PBE0-D3(BJ)/SMD//B3LYP-D4 gives the NH3-assisted hydrolysis of the Si–Si bond in the silicon cluster model Si(SiH3)3-SiH3 in aqueous solution (extra explicit waters: 3, etchant: 1 M, mechanism: associative) (remark: this method missed its lab check) a Gibbs free energy of association of the separated reactants into the reactant complex at 25 °C of 28.3 kJ/mol, an activation free energy ΔG‡ from the isolated reactants to TS1 at 25 °C (H transfer with formation of the Si-O bond) of 83.4 kJ/mol, a ΔG for forming the first intermediate, an adduct, from the separate reactants at 25 °C of 74.5 kJ/mol, a relative Gibbs energy of TS2 (Si-Si cleavage, 25 °C, separated reactants = 0) of 106.6 kJ/mol, a relative Gibbs energy ΔG of INT2 (bond cleaved, incoming group bound to the central atom, 25 °C, separated reactants as zero) of 96.1 kJ/mol and a free energy of the product complex with respect to the isolated reactants at 25 °C of -2.9 kJ/mol. DLPNO-CCSD(T)/CBS//B3LYP-D4 plus ωB97M-V/SMD solvation gives the reaction of the F⁻ anion with the silicon nitride model compound SiF3-NHSiH3 to break the Si–N bond under aqueous conditions (extra explicit waters: 2, etchant: 1 M, mechanism: associative) (remark: this method missed its lab check) a Gibbs free energy of association of the separated reactants into the reactant complex at 25 °C of 15.0 kJ/mol, a Gibbs free energy of the first transition state (Si-F bond formation) relative to the separated reactants at 25 °C of 16.8 kJ/mol, a ΔG for forming the first intermediate, an adduct, from the separate reactants at 25 °C of -48.5 kJ/mol, a ΔG(IM2) relative to isolated reactants (adduct, T = 25 °C) of -4.0 kJ/mol, a relative free energy of TS3 (2 H transfers, 25 °C, isolated reactants = 0) of 13.1 kJ/mol and a relative Gibbs energy of intermediate 3 (adduct, 25 °C, separated reactants = 0) of -60.7 kJ/mol. ωB97M-V/C-PCM//B3LYP-D4 gives F⁻-induced Sn–O bond scission in the SnO2 model cluster Sn(OH)F2-OSn(OH)3 in water (3 added explicit waters, c(etchant) = 1 mol/L, via initial addition of the new group to the metal) (remark: this method missed its lab check; includes the metal's uptake of water; the metal may hold too few waters; forms with a further bridge, which can be much lower, were left out) a Gibbs free energy of association of the separated reactants into the reactant complex at 25 °C of -159.2 kJ/mol, a relative free energy of the pre-cleavage intermediate carrying a new non-aqua ligand on the metal (25 °C, sum of isolated reactants set to zero) of -205.8 kJ/mol, a Gibbs free energy change ΔG on going from the separated reactants to the second TS (Sn–O scission) at 25 °C of -134.3 kJ/mol and a free energy of the product complex with respect to the isolated reactants at 25 °C of -157.3 kJ/mol. PBE0-D3(BJ)/SMD//B3LYP-D4 predicts that the aqueous cleavage of the Si-O bond of Si(OH)3-OGe(OH)3 (a cluster model of SiGe's oxide) by HF with H3PO4 (associative reaction path, 1 M etchant as a preformed complex, 3 added explicit waters) (remark: this method missed its lab check) has a Gibbs free energy of association of the separated reactants into the reactant complex at 25 °C of 7.5 kJ/mol, an activation free energy ΔG‡ from the isolated reactants to TS1 at 25 °C (H transfer with formation of the Si-F bond) of 53.1 kJ/mol, a ΔG for forming the first intermediate, an adduct, from the separate reactants at 25 °C of 27.2 kJ/mol, a G_rel of the 2nd TS (H transfer, 25 °C, reference: reactants at infinite separation) of 27.7 kJ/mol, a ΔG(IM2) relative to isolated reactants (adduct, T = 25 °C) of 16.8 kJ/mol and a free energy at 25 °C of the third activated complex (cleavage of the Si-O bond) with the separated reactants taken as zero of 24.1 kJ/mol. LC-ωPBE-D3(BJ)/SMD//B3LYP-D4 gives B-N bond hydrolysis of B(OH)2-NHBH2 (BN cluster model) in water (neat H₂O, associative path, 3 added explicit H₂O) (remark: this method missed its lab check) a Gibbs free energy of association of the separated reactants into the reactant complex at 25 °C of 17.6 kJ/mol, a free energy of the second transition state (3 hydrogen transfers) with respect to the isolated reactants at 25 °C of 93.5 kJ/mol, a ΔG(IM2) relative to isolated reactants (adduct, T = 25 °C) of 63.5 kJ/mol and a free energy of the product complex with respect to the isolated reactants at 25 °C of -14.0 kJ/mol. PBE0-D3(BJ)/SMD//B3LYP-D4 gives the aqueous cleavage of the Si-O bond of Si(OH)3-OAs(OH)2 (a cluster model of arsenic-doped oxide) by HF with HCl (associative reaction path, 1 M etchant as a preformed complex, 3 added explicit waters) (remark: this method missed its lab check) a Gibbs free energy of association of the separated reactants into the reactant complex at 25 °C of 3.3 kJ/mol, an activation free energy ΔG‡ from the isolated reactants to TS1 at 25 °C (H transfer with formation of the Si-F bond) of 45.3 kJ/mol, a ΔG for forming the first intermediate, an adduct, from the separate reactants at 25 °C of 19.7 kJ/mol, a ΔG(IM2) relative to isolated reactants (adduct, T = 25 °C) of 37.6 kJ/mol, a relative Gibbs energy of intermediate 3 (adduct, 25 °C, separated reactants = 0) of 16.1 kJ/mol and a Gibbs free energy change at 25 °C on going from the separated reactants to transition state 4 (breaking of the Si-O bond) of 28.8 kJ/mol. ωB97M-V/SMD//B3LYP-D4 gives the wet chemical oxidation of the Si-Si bond of Si(SiH3)(OH)2-SiH3 (Si cluster model) with aqueous Br2 (one-step oxidation pathway at c_etchant = 1 M, model with 3 additional explicit H₂O) (remark: this method missed its lab check) a Gibbs free energy of association of the separated reactants into the reactant complex at 25 °C of 22.6 kJ/mol, a GTS − G_reactants (separated reactants) for making 2 Si-Br bonds and breaking Si-Si and Br-Br, at 25 °C of 70.3 kJ/mol and a free energy of the product complex with respect to the isolated reactants at 25 °C of -331.7 kJ/mol. ωB97M-V/SMD//B3LYP-D4 gives the aqueous cleavage of the Si-O bond of Si(OH)3-OGe(OH)3 (a cluster model of SiGe's oxide) by H2PO4⁻ (3 further explicit waters, etchant at 1 mol/L, associative path) (remark: this method missed its lab check) a Gibbs free energy of association of the separated reactants into the reactant complex at 25 °C of -8.5 kJ/mol, a Gibbs free energy of the first transition state (Si-O bond formation) relative to the separated reactants at 25 °C of 22.9 kJ/mol, a Gibbs free energy change for forming the intermediate adduct from the separated reactants at 25 °C of 17.1 kJ/mol, a G(TS2) − ΣG(isolated reactants) for Si–O bond breaking with 2 H transfers at 25 °C of 52.2 kJ/mol and a free energy of the product complex with respect to the isolated reactants at 25 °C of -0.9 kJ/mol. ωB97M-V/C-PCM//B3LYP-D4 gives the aqueous cleavage of the Si-N bond of Si(SiH3)3-NHSiH3 (a cluster model of silicon-rich nitride) by water (helped by H3PO4) (3 further explicit waters, etchant at 1 mol/L, direct path with no adduct) (remark: this method missed its lab check) a Gibbs free energy of association of the separated reactants into the reactant complex at 25 °C of 40.6 kJ/mol, a ΔG‡ relative to separated reactants (Si-O forming, Si-N breaking, H transfer, 25 °C) of 42.1 kJ/mol and a free energy of the product complex with respect to the isolated reactants at 25 °C of -8.5 kJ/mol. r2SCAN-D4/SMD//B3LYP-D4 gives the aqueous cleavage of the Si-Ge bond of Si(OH)2-Ge on an edge of a ten-atom cage cut from silicon and capped with H, as on a (100) face, with Si elsewhere (a cluster model of SiGe) by water (3 further explicit waters, in pure water, associative path) (remark: this method missed its lab check) a Gibbs free energy of association of the separated reactants into the reactant complex at 25 °C of 1.5 kJ/mol, a Gibbs free energy of the first transition state (Si-O bond formation) relative to the separated reactants at 25 °C of 46.9 kJ/mol, a ΔG for forming the first intermediate, an adduct, from the separate reactants at 25 °C of 39.6 kJ/mol, a ΔG(TS2, Si–Ge cleavage + H transfer) vs. separated reactants at 25 °C of 40.5 kJ/mol, a relative Gibbs energy ΔG of INT2 (bond cleaved, incoming group bound to the central atom, 25 °C, separated reactants as zero) of 32.7 kJ/mol and a relative free energy of TS3 (2 H transfers, 25 °C, isolated reactants = 0) of 29.1 kJ/mol. PBE0-D3(BJ)/SMD//B3LYP-D4 predicts that the aqueous wet-etch step in which water, with help from H3PO4, breaks the Si-O bond of the low-k OSG model Si(CH3)2(OH)-OH (3 extra explicit H2O, [etchant] = 1 M, direct route, no adduct) (remark: this method missed its lab check) has a Gibbs free energy of association of the separated reactants into the reactant complex at 25 °C of 1.8 kJ/mol, a Gibbs free energy of the TS relative to separated reactants, Si-O formation with Si-O cleavage and H transfer, at 25 °C of 87.2 kJ/mol and a free energy of the product complex with respect to the isolated reactants at 25 °C of 9.3 kJ/mol. LC-ωPBE-D3(BJ)/SMD//B3LYP-D4 gives the aqueous cleavage of the Sn-O bond of Sn(CH3)2(OH)-OSn(OH)2CH3 (a cluster model of a tin-oxo resist) by HCl (3 further explicit waters, etchant at 1 mol/L, its parts already together, a path on which the metal first binds the new group) (remark: this method missed its lab check; includes the metal's uptake of water; the metal may hold too few waters; forms with a further bridge, which can be much lower, were left out) a Gibbs free energy of association of the separated reactants into the reactant complex at 25 °C of -47.8 kJ/mol, a relative free energy of the pre-cleavage intermediate carrying a new non-aqua ligand on the metal (25 °C, sum of isolated reactants set to zero) of -49.5 kJ/mol and a free energy of the product complex with respect to the isolated reactants at 25 °C of -42.0 kJ/mol. r2SCAN-D4/SMD//B3LYP-D4 gives the breaking of the In-N bond in a cluster model of InN, In(OH)2(H2O)-NHIn(OH)2(H2O), on reaction with HCl in the aqueous phase (reactants plus 3 explicit H2O, preformed etchant complex conc. 1 M, incoming group attaches to the metal first) (remark: this method missed its lab check; includes the metal's uptake of water; the metal may hold too few waters; forms with a further bridge, which can be much lower, were left out) a Gibbs free energy of association of the separated reactants into the reactant complex at 25 °C of -95.0 kJ/mol, a Gibbs free energy of the first transition state (In-Cl bond formation) relative to the separated reactants at 25 °C of -74.7 kJ/mol, a relative free energy of the pre-cleavage intermediate carrying a new non-aqua ligand on the metal (25 °C, sum of isolated reactants set to zero) of -113.4 kJ/mol, a ΔG(TS2, In–N cleavage + H transfer) vs. separated reactants at 25 °C of -58.6 kJ/mol and a free energy of the product complex with respect to the isolated reactants at 25 °C of -131.4 kJ/mol. ωB97M-V/C-PCM//B3LYP-D4 predicts that the breaking of the Ga-N bond in a cluster model of GaN, Ga(OH)2(H2O)-NHGa(OH)2(H2O), on reaction with H2SO4 in the aqueous phase (reactants plus 3 explicit H2O, preformed etchant complex conc. 1 M, incoming group attaches to the metal first) (remark: this method missed its lab check; includes the metal's uptake of water; the metal may hold too few waters; forms with a further bridge, which can be much lower, were left out) has a Gibbs free energy of association of the separated reactants into the reactant complex at 25 °C of -58.5 kJ/mol, a Gibbs free energy of the first transition state (Ga-O bond formation) relative to the separated reactants at 25 °C of -41.9 kJ/mol, a relative free energy of the pre-cleavage intermediate carrying a new non-aqua ligand on the metal (25 °C, sum of isolated reactants set to zero) of -98.2 kJ/mol and a free energy of the product complex with respect to the isolated reactants at 25 °C of -105.7 kJ/mol. LC-ωPBE-D3(BJ)/SMD//B3LYP-D4 predicts that Si–N bond cleavage by H3PO4 together with H3O⁺ in the silicon nitride cluster model SiH(OH)2-NHSiH3 in aqueous solution (associative reaction path, 1 M etchant as a preformed complex, 3 added explicit waters) (remark: this method missed its lab check) has a Gibbs free energy of association of the separated reactants into the reactant complex at 25 °C of 17.2 kJ/mol, an activation free energy ΔG‡ from the isolated reactants to TS1 at 25 °C (H transfer with formation of the Si-O bond) of 17.3 kJ/mol, a Gibbs free energy change for forming the intermediate adduct from the separated reactants at 25 °C of 0.7 kJ/mol, a Gibbs free energy change ΔG on going from the separated reactants to the second TS (Si–N scission) at 25 °C of 12.2 kJ/mol and a free energy of the product complex with respect to the isolated reactants at 25 °C of -49.8 kJ/mol. ωB97M-V/C-PCM//B3LYP-D4 gives the breaking of the Si-N bond by H2PO4⁻(aq) in SiN_x modeled as the cluster Si(NH2)2F-N(SiH3)2 (extra explicit waters: 3, etchant: 1 M, mechanism: associative) (remark: this method missed its lab check) a Gibbs free energy of association of the separated reactants into the reactant complex at 25 °C of 24.3 kJ/mol, an activation free energy ΔG‡ from the isolated reactants to TS1 at 25 °C (H transfer with formation of the Si-O bond) of 33.9 kJ/mol, a ΔG for forming the first intermediate, an adduct, from the separate reactants at 25 °C of -8.9 kJ/mol, a G_rel of the 2nd TS (H transfer, 25 °C, reference: reactants at infinite separation) of 12.1 kJ/mol, a ΔG(IM2) relative to isolated reactants (adduct, T = 25 °C) of -1.6 kJ/mol and a free energy of the third transition state (Si–O bond forming, hydrogen transfer) with respect to the isolated reactants at 25 °C of 22.8 kJ/mol. DLPNO-CCSD(T)/CBS//B3LYP-D4 plus ωB97M-V/SMD solvation predicts that NH2O⁻ etching of the Si–As bond of SiH2(OH)–AsH2 in water, a cluster representation of arsenic-doped silicon (extra explicit waters: 3, etchant: 1 M, mechanism: associative) (remark: this method missed its lab check) has a Gibbs free energy of association of the separated reactants into the reactant complex at 25 °C of -20.3 kJ/mol, a Gibbs free energy of the first transition state (Si-O bond formation) relative to the separated reactants at 25 °C of 18.7 kJ/mol, a ΔG for forming the first intermediate, an adduct, from the separate reactants at 25 °C of -12.2 kJ/mol, a relative Gibbs energy ΔG of INT2 (bond cleaved, incoming group bound to the central atom, 25 °C, separated reactants as zero) of -30.3 kJ/mol, a ΔG‡ for H transfer via TS3 measured from the separated reactants at 25 °C of -16.5 kJ/mol and a free energy of the product complex with respect to the isolated reactants at 25 °C of -75.5 kJ/mol. ωB97M-V/C-PCM//B3LYP-D4 gives Si-O bond breaking by OH⁻ (aqueous, SiO_xN_y cluster model Si(OH)3-OSi(NH2)3) (extra explicit waters: 3, etchant: 1 M, mechanism: associative) (remark: this method missed its lab check) a Gibbs free energy of association of the separated reactants into the reactant complex at 25 °C of -5.9 kJ/mol, a Gibbs free energy of the first transition state (Si-O bond formation) relative to the separated reactants at 25 °C of 50.1 kJ/mol, a Gibbs free energy change for forming the intermediate adduct from the separated reactants at 25 °C of 19.8 kJ/mol, a Gibbs free energy change ΔG on going from the separated reactants to the second TS (Si–O scission) at 25 °C of 36.8 kJ/mol and a free energy of the product complex with respect to the isolated reactants at 25 °C of -5.6 kJ/mol. LC-ωPBE-D3(BJ)/SMD//B3LYP-D4 predicts that the aqueous cleavage of the Si-O bond of Si(OSiH3)3-OSiH3 (a cluster model of SiO2) by HF with H3PO4 (3 further explicit waters, etchant at 1 mol/L, its parts already together, associative path) (remark: this method missed its lab check) has a Gibbs free energy of association of the separated reactants into the reactant complex at 25 °C of 35.5 kJ/mol, an activation free energy ΔG‡ from the isolated reactants to TS1 at 25 °C (H transfer with formation of the Si-F bond) of 70.6 kJ/mol, a ΔG for forming the first intermediate, an adduct, from the separate reactants at 25 °C of 54.2 kJ/mol, a G_rel of the 2nd TS (H transfer, 25 °C, reference: reactants at infinite separation) of 54.3 kJ/mol, a ΔG(IM2) relative to isolated reactants (adduct, T = 25 °C) of 52.2 kJ/mol and a free energy at 25 °C of the third activated complex (cleavage of the Si-O bond) with the separated reactants taken as zero of 58.3 kJ/mol. DLPNO-CCSD(T)/CBS//B3LYP-D4 plus ωB97M-V/SMD solvation predicts that the reaction of the F⁻ anion with the silicon nitride model compound Si(NH2)3-NH2 to break the Si–N bond under aqueous conditions (microsolvated with 1 extra H2O, 1 mol·L⁻¹ etchant, associative (via adduct)) (remark: this method missed its lab check; with so few waters the separated reactants lie too high, so the etchant seems too reactive) has a Gibbs free energy of association of the separated reactants into the reactant complex at 25 °C of 19.3 kJ/mol, a Gibbs free energy of the first transition state (Si-F bond formation) relative to the separated reactants at 25 °C of 46.8 kJ/mol, a ΔG for forming the first intermediate, an adduct, from the separate reactants at 25 °C of 23.1 kJ/mol, a G_rel of the 2nd TS (H transfer, 25 °C, reference: reactants at infinite separation) of 28.0 kJ/mol, a ΔG(IM2) relative to isolated reactants (adduct, T = 25 °C) of 24.3 kJ/mol and a free energy at 25 °C of the third activated complex (cleavage of the Si-N bond) with the separated reactants taken as zero of 54.7 kJ/mol. ωB97M-V/SMD//B3LYP-D4 gives the aqueous wet-etch step in which water, with help from NH3, breaks the Si-O bond of the low-k OSG model Si(CH3)2(OH)-OSi(OH)3 (extra explicit waters: 3, etchant: 1 M, mechanism: associative) (remark: this method missed its lab check) a Gibbs free energy of association of the separated reactants into the reactant complex at 25 °C of 10.0 kJ/mol, a Gibbs free energy change for forming the intermediate adduct from the separated reactants at 25 °C of 72.2 kJ/mol, a Gibbs free energy change ΔG on going from the separated reactants to the second TS (Si–O scission) at 25 °C of 87.6 kJ/mol and a free energy of the product complex with respect to the isolated reactants at 25 °C of 31.1 kJ/mol. r2SCAN-D4/SMD//B3LYP-D4 predicts that the aqueous-phase reaction Ge(SiH3)2(OH)-GeH3 + HF2⁻ (Ge–Ge cleavage, SiGe cluster model) (3 extra explicit H2O, [etchant] = 1 M, direct route, no adduct) (remark: this method missed its lab check) has a Gibbs free energy of association of the separated reactants into the reactant complex at 25 °C of 15.4 kJ/mol, a relative Gibbs energy ΔG of the intermediate (bond cleaved, incoming group bound to the central atom, 25 °C, separated reactants as zero) of 110.4 kJ/mol and a G_rel of the 2nd TS (H transfer, 25 °C, reference: reactants at infinite separation) of 113.7 kJ/mol. r2SCAN-D4/SMD//B3LYP-D4 gives the cleavage of the Si–O bond of SiF3-OH by H3PO4 in the presence of H3O⁺ in water (associative reaction path, 1 M etchant as a preformed complex, 3 added explicit waters) (remark: this method missed its lab check) a Gibbs free energy of association of the separated reactants into the reactant complex at 25 °C of 25.8 kJ/mol, a Gibbs free energy of the first transition state (Si-O bond formation) relative to the separated reactants at 25 °C of 38.1 kJ/mol, a ΔG for forming the first intermediate, an adduct, from the separate reactants at 25 °C of 13.7 kJ/mol, a G_rel of the 2nd TS (H transfer, 25 °C, reference: reactants at infinite separation) of 37.2 kJ/mol, a ΔG(IM2) relative to isolated reactants (adduct, T = 25 °C) of 23.4 kJ/mol and a Gibbs free energy change from the isolated reactants to the third transition state (coupled Si-O cleavage and H transfer) at 25 °C of 52.6 kJ/mol. DLPNO-CCSD(T)/CBS//B3LYP-D4 plus ωB97M-V/SMD solvation gives acid-promoted Si-C bond cleavage of Si(OH)3-C2H5 by H3O⁺ in aqueous solution, a cluster model for as-deposited and plasma-treated low-k dielectrics (microsolvated by 3 additional H2O, c(etchant) = 1 mol/L, dissociative path) (remark: this method missed its lab check; probably too high, as the hydronium must stay beside the bond) a Gibbs free energy of association of the separated reactants into the reactant complex at 25 °C of 31.0 kJ/mol, a Gibbs energy of the first transition state relative to the separated reactants (Si-C breaks and H transfer, 25 °C) of 179.3 kJ/mol, a free-energy change at 25 °C from the separated reactants to the intermediate with the bond broken and the site left vacant of 134.2 kJ/mol and a free energy of the product complex with respect to the isolated reactants at 25 °C of -58.7 kJ/mol. DLPNO-CCSD(T)/CBS//B3LYP-D4 plus ωB97M-V/SMD solvation predicts that the aqueous-phase reaction of OH⁻ with Si(SiH3)2(OH)-SiH3 (Si cluster model) that breaks the Si-Si bond (1 M etchant, no further explicit water, associative path) (remark: this method missed its lab check; with so few waters the separated reactants lie too high, so the etchant seems too reactive) has a Gibbs free energy of association of the separated reactants into the reactant complex at 25 °C of -55.6 kJ/mol, an activation free energy ΔG‡ from the isolated reactants to TS1 at 25 °C (H transfer with formation of the Si-O bond) of 10.7 kJ/mol, a ΔG for forming the first intermediate, an adduct, from the separate reactants at 25 °C of -35.6 kJ/mol, a relative Gibbs energy of TS2 (Si-Si cleavage, 25 °C, separated reactants = 0) of -21.2 kJ/mol, a relative Gibbs energy ΔG of INT2 (bond cleaved, incoming group bound to the central atom, 25 °C, separated reactants as zero) of -43.1 kJ/mol and a ΔG‡ for H transfer via TS3 measured from the separated reactants at 25 °C of -35.9 kJ/mol. LC-ωPBE-D3(BJ)/SMD//B3LYP-D4 predicts that OH⁻-mediated Si-Si bond rupture of Si(OH)3-SiH2BH3⁻ in aqueous solution, a cluster model of p-type (B-doped) Si (extra explicit waters: 3, etchant: 1 M, mechanism: associative) (remark: this method missed its lab check; continuum solvation is poor at so high a charge) has a Gibbs free energy of association of the separated reactants into the reactant complex at 25 °C of 1.3 kJ/mol, a Gibbs free energy of the first transition state (Si-O bond formation) relative to the separated reactants at 25 °C of 58.9 kJ/mol, a Gibbs free energy change for forming the intermediate adduct from the separated reactants at 25 °C of 43.9 kJ/mol, a G(TS2) − G(separated reactants) for Si–Si cleavage with H transfer at 25 °C of 97.7 kJ/mol and a free energy of the product complex with respect to the isolated reactants at 25 °C of -102.6 kJ/mol. ωB97M-V/C-PCM//B3LYP-D4 gives the aqueous-phase oxidation by the ClO⁻ anion of the Si-Si bond in SiH(OH)-Si on a silicon (100) surface modeled by an edge of a ten-atom silicon cage with H termination (multistep oxidation in 1 M etchant with 3 extra explicit solvent waters) (remark: this method missed its lab check) a Gibbs free energy of association of the separated reactants into the reactant complex at 25 °C of 15.8 kJ/mol, a Gibbs free energy of the first transition state (Si-O bond formation) relative to the separated reactants at 25 °C of 36.0 kJ/mol, a Gibbs free energy change for forming the intermediate adduct from the separated reactants at 25 °C of 15.5 kJ/mol, a Gibbs energy of the second transition state relative to the separated reactants (Si-O forms, Si-Si breaks and O-Cl breaks, 25 °C) of 31.7 kJ/mol and a free energy of the product complex with respect to the isolated reactants at 25 °C of -471.1 kJ/mol. ωB97M-V/C-PCM//B3LYP-D4 gives the oxidation of the Si–Si bond in the silicon cluster model SiH(SiH3)2-SiH3 by HO2⁻ in aqueous solution (multistep oxidation in 1 M etchant with 2 extra explicit solvent waters) (remark: this method missed its lab check) a Gibbs free energy of association of the separated reactants into the reactant complex at 25 °C of 27.5 kJ/mol, a Gibbs free energy of the first transition state (Si-O bond formation) relative to the separated reactants at 25 °C of 29.2 kJ/mol, a ΔG(INT) vs. separated reactants (bond intact, 25 °C) of 14.6 kJ/mol, a TS2 free energy relative to the sum of the isolated reactants (Si-O forms as Si-Si and O-O break with H transfer, T = 25 °C) of 44.1 kJ/mol and a free energy of the product complex with respect to the isolated reactants at 25 °C of -488.6 kJ/mol. LC-ωPBE-D3(BJ)/SMD//B3LYP-D4 gives Ge–Si bond oxidation in Ge(SiH3)2(OH)-SiH3 (SiGe cluster model) by aqueous H2O2 (multistep oxidation in 1 M etchant with 3 extra explicit solvent waters) (remark: this method missed its lab check) a Gibbs free energy of association of the separated reactants into the reactant complex at 25 °C of 19.8 kJ/mol, an IM1 Gibbs energy minus the sum of the isolated reactant Gibbs energies (bond unbroken, T = 25 °C) of 84.4 kJ/mol, a Gibbs energy of intermediate II relative to the separated reactants, prior to bond cleavage, 25 °C of 72.3 kJ/mol, a relative free energy of intermediate 3 with respect to the isolated reactants (bond broken and not replaced, at 25 °C) of 74.6 kJ/mol, a Gibbs energy of the fourth transition state relative to the separated reactants (Ge-O forms and O-O breaks, 25 °C) of 119.3 kJ/mol and a free energy of the product complex with respect to the isolated reactants at 25 °C of -418.5 kJ/mol. ωB97M-V/SMD//B3LYP-D4 predicts that the breaking of the Ga-P bond in a cluster model of GaP, Ga(OH)2(H2O)-PH2, on reaction with H3PO4 in the aqueous phase (1 further explicit water, [etchant] = 1 M, path with the metal binding the incoming group first) (remark: this method missed its lab check; includes the metal's uptake of water; the metal may hold too few waters) has a Gibbs free energy of association of the separated reactants into the reactant complex at 25 °C of -28.6 kJ/mol, a Gibbs free energy of the first transition state (Ga-O bond formation) relative to the separated reactants at 25 °C of 2.8 kJ/mol, a ΔG for forming the first intermediate, with the bond unbroken and a new non-water ligand on the metal, from the separate reactants at 25 °C of -39.0 kJ/mol, a free energy of the second transition state (2 hydrogen transfers) with respect to the isolated reactants at 25 °C of 24.5 kJ/mol, a ΔG of the second intermediate vs. separated reactants (bond intact, new ligand other than H2O on the metal, 25 °C) of -23.6 kJ/mol and a free energy of the product complex with respect to the isolated reactants at 25 °C of -41.7 kJ/mol. r2SCAN-D4/SMD//B3LYP-D4 predicts that the aqueous cleavage of the Si-O bond of Si(CH2Cl)(CH3)2-OSiH3 (a cluster model of a silylated oxide or low-k film) by HF with H3O⁺ (3 further explicit waters, etchant at 1 mol/L, its parts already together, direct path with no adduct) (remark: this method missed its lab check) has a Gibbs free energy of association of the separated reactants into the reactant complex at 25 °C of 31.1 kJ/mol, a G(TS) − G(separated reactants) for Si–F bond making, Si–O bond breaking and 3 H transfers at 25 °C of 81.2 kJ/mol and a free energy of the product complex with respect to the isolated reactants at 25 °C of 22.8 kJ/mol. r2SCAN-D4/SMD//B3LYP-D4 predicts that the aqueous cleavage of the Zn-O bond of Zn(OH)(H2O)2-OZn(OH)(H2O)2 (a cluster model of an oxide of In, Ga, Zn or Sn, such as IGZO or ITO) by HF2⁻ with NH4⁺ (reactants plus 3 explicit H2O, preformed etchant complex conc. 1 M, incoming group attaches to the metal first) (remark: this method missed its lab check; includes the metal's uptake of water; the metal may hold too few waters; forms with a further bridge, which can be much lower, were left out) has a Gibbs free energy of association of the separated reactants into the reactant complex at 25 °C of -43.8 kJ/mol, a Gibbs free energy of the first transition state (Zn-F bond formation) relative to the separated reactants at 25 °C of -31.9 kJ/mol, a Gibbs free energy change ΔG on going from the separated reactants to the second TS (Zn–O scission) at 25 °C of -20.9 kJ/mol and a free energy of the product complex with respect to the isolated reactants at 25 °C of -37.3 kJ/mol.